r²SCAN gives P at the coincidence interface of Mo(110) with Ti-terminated TiN(111) (one solute atom per 0.98 nm², matched at 14:13 surface cells, rotated by 0.8°, TiN strained by 0.2% and -2.7%) (remark: not checked against measurements; an idealized interface, with no sites tried inside the TiN) a minimum segregation energy over all sites, relative to a substitutional site in bulk Mo (negative if bound) of -0.90 eV. GGA-PBEsol predicts that Sn at the Σ17 (530)[001] symmetric tilt grain boundary in bcc Mo (one solute atom per 0.87 nm²) (remark: the same calculation in r2SCAN missed its lab check) has a minimum segregation energy over all sites, relative to a substitutional site in bulk Mo (negative if bound) of -0.77 eV. r²SCAN predicts that Si segregant at the coincidence interface between Mo(110) and β-Si3N4(0001) (Mo-site substitutional solute 1.1 Å off the interface plane, 1 solute per 1.05 nm², 15:2 surface-cell ratio, 19.5° in-plane rotation, Si3N4 under 3.6% and 1.5% strain) (remark: not checked against measurements; an idealized interface, with no sites tried inside the Si3N4) has a segregation energy ΔE_seg from a bulk Mo substitutional site (negative if bound) of -0.58 eV.